Simulation summary

formula; space group; system; theory; remark; result
hexagonal YAuSi(112̄0); P6₃mc; 8.5 Å thick film; optB88-vdW; -; E_vac − EF 3.73 eV
trigonal Sc₂In₃Ga₃N₈; P3m1; neutral In-site vacancy (VIn) (site 3 of 3), 48-atom cell, chemical potentials of the pure elements; r²SCAN; -; E_form 6.51 eV
rhombohedral Lu₂MoWN₆; R3; -; HSE; -; energy of mixing ΔE_mix (reference states: LuWN₃ and LuMoN₃, both in space group R3c) 3.297 meV/atom
orthorhombic Mn₆Rh₅Pd; Cmmm; -; MACE-MPA-0 (machine-learned potential); -; mean atomic volume 14.4 Å³ per atom
orthorhombic Mg₅In; Amm2; -; HSE03; -; calculated band-gap energy 0.00 eV
trigonal TiMo₃S₂Te₆; P3m1; Te-site Se (SeTe) (site 1 of 6), 1 in every 24 substituted; r2SCAN+rVV10; -; "unit-cell parameter a 3.470 Å; c-axis length 27.37 Å; doped-site bond distance d_avg, averaged over the 3 nearest neighbours 2.512 Å; volumetric strain based on volume per atom -0.478 %"
orthorhombic MgHg₂S₃(100); Cmc2₁; 12.3 Å thick film; N12; doubtful: it includes the strain energy of another functional's geometry; surface energy per unit area 0.13 J m⁻²
trigonal Ta₂WN₃; P3; W-site Ti (TiW), 1 in every 6 substituted; HSE; -; substitution energy E_sub -4.98 eV
rhombohedral Cd₄ZnSeTe₄(112̄0); R3m; 6.7 Å thick film; SevenNet-0 (machine-learned potential); -; surface energy per unit area 0.19 J m⁻²
hexagonal tricobalt nitride; -; N-site B (BN), 1 in every 6 substituted; r²SCAN; -; substitution energy E_sub -0.37 eV
orthorhombic Sc₈In₂AlGa; Imm2; -; r2SCAN+SOC; -; DOS near EF (about ±0.4 eV) 1.069 states/eV per atom
cubic hafnium dodecaboride(001); Fm3̄m; 3.7 Å thick film; HSE; doubtful: it includes the strain energy of another functional's geometry; surface energy per unit area 4.09 J m⁻²